Computed values

Formula & Space group & Theory & Real part of the dielectric function at 633 nm & ε″(633 nm) \\
\hline
BaNiGa4 & Pmma, orthorhombic & r²SCAN & 0.06 & 24 \\
GdPdCd & P-62m, hexagonal & r²SCAN & -4.9 & 16 \\
Mg2ZrPd & Cmcm, orthorhombic & r²SCAN & -9.5 & 19 \\
NiRh2Zn4 & I4/mmm, tetragonal & r²SCAN & -7.8 & 21 \\
PtBi2Se & R-3m, rhombohedral & r²SCAN+rVV10 & -12 & 34 \\
CeFeSi & P4/nmm, tetragonal & r²SCAN & 0.07 & 16 \\
Y3Cu4Zn4 & Immm, orthorhombic & r²SCAN & -13 & 8.0 \\
KZr2Se6 & Immm, orthorhombic & r²SCAN+rVV10 & 4.8 & 3.9 \\
AgBi2SnSe4 & P2/m, monoclinic & r²SCAN+rVV10 & 13 & 31 \\
Pd4Ag2Au3 & C2/m & r²SCAN & -7.0 & 17 \\
PdAu6Zn2 & C2/m, monoclinic & r²SCAN & -11 & 14 \\
CaPd3Cu8 & P3m1, trigonal & r²SCAN & -7.0 & 22 \\
Ca2MgPt3Ga4 & P-4m2 & r²SCAN & -13 & 13 \\
HfAgAu & I4mm, tetragonal & r²SCAN & 10 & 18 \\
ZrNiGe2 & P4/nmm, tetragonal & r²SCAN & 0.67 & 19 \\
Mg3Pd2AgIn3 & P-62m, hexagonal & r²SCAN & -14 & 11 \\